Relaxed structures from a DFT study of the reaction NbI5* + H* → NbI4* + HI* on Si-terminated NbSi2(10-12) precovered with 9.8 H per nm²

They can include metastable forms and reference structures, such as a clean host or a free molecule. Learned potentials proposed many of the starting structures, and made any amorphous part.

A slab (H15Nb27Si60), relaxed in rev-vdW-DF2 with the first 45 atoms held:
102
Lattice="14.3393 0 0 -4.658 10.7008 0 0 0 25" pbc="T T F"
Si 10.837 1.617 6
Si 6.56 2.243 6.037
Si -0.275 5.184 6
Si 9.787 5.81 6.037
Si 2.952 8.751 6
Si -1.325 9.377 6.037
Si 13.782 0.504 6.487
Si 2.67 4.071 6.487
Si 5.897 7.638 6.487
Nb 8.364 0.541 6.881
Si 4.105 1.081 6.863
Nb 11.592 4.108 6.881
Si 7.332 4.648 6.863
Nb 0.479 7.674 6.881
Si 10.559 8.215 6.863
Nb 0.284 2.986 7.313
Nb 3.511 6.553 7.313
Nb 6.738 10.12 7.313
Nb 1.702 0.082 7.744
Nb 4.929 3.648 7.744
Nb 8.156 7.215 7.744
Si 9.119 3.031 7.763
Si -1.993 6.598 7.763
Si 1.234 10.165 7.763
Si 12.238 1.901 8.138
Si 1.126 5.468 8.138
Si 4.353 9.035 8.138
Si 6.803 2.023 8.588
Si 2.526 2.649 8.626
Si 10.03 5.59 8.588
Si 5.753 6.216 8.626
Si -1.082 9.157 8.588
Si 8.981 9.783 8.626
Si 9.748 0.911 9.076
Si -1.364 4.478 9.076
Si 1.863 8.045 9.076
Nb 4.331 0.947 9.47
Si 0.071 1.487 9.451
Nb 7.558 4.514 9.47
Si 3.298 5.054 9.451
Nb 10.785 8.081 9.47
Si 6.525 8.621 9.451
Nb 10.589 3.393 9.901
Nb -0.523 6.96 9.901
Nb 2.704 10.526 9.901
Nb 11.998 0.489 10.314
Si 5.094 3.426 10.343
Nb 0.9 4.05 10.307
Si 8.296 6.998 10.323
Nb 4.108 7.638 10.342
Si -2.801 10.579 10.323
Si 8.241 2.284 10.684
Si 11.449 5.853 10.697
Si 0.329 9.431 10.71
Si 2.832 2.475 11.171
Si 12.846 3.038 11.17
Si 5.925 5.976 11.222
Si 1.725 6.633 11.203
Si 9.146 9.528 11.197
Si 4.951 10.157 11.173
Si 5.764 1.298 11.636
Si 8.977 4.858 11.648
Si -2.174 8.473 11.709
Nb 0.324 1.367 12.072
Nb 3.482 4.924 12.088
Si -0.687 5.469 12.087
Nb 6.72 8.459 12.074
Si 2.502 9.027 12.075
Si 10.484 1.832 12.175
Nb 6.632 3.783 12.432
Nb 3.296 0.277 12.466
Nb 9.81 7.325 12.469
Nb 7.983 0.819 12.84
Si 12.271 0.295 12.911
Si 0.954 3.879 12.895
Nb 11.235 4.391 12.86
Nb 0.081 7.987 12.861
Si 4.311 7.383 12.974
H 1.991 1.561 13.124
Si 7.495 6.254 13.133
Si -3.724 9.784 13.113
Si 4.363 2.638 13.241
Si 8.929 3.156 13.497
Si -2.207 6.736 13.506
Si 1.027 10.415 13.576
Si 12.964 2.564 13.78
H 3.512 3.966 13.787
Si 1.763 5.988 13.795
H 6.825 7.636 13.817
Si 5.454 10.109 13.791
H 8.915 6.476 13.995
H 9.923 8.619 14.012
H 6.85 5.152 14.098
H 1.308 7.567 14.23
H 12.354 4.067 14.32
H 3.857 8.027 14.278
H 9.969 3.993 14.423
H 3.946 10.661 14.387
H -1.206 7.557 14.46
H 13.261 2.258 15.224
H 5.755 9.765 15.225
H 1.979 5.721 15.262
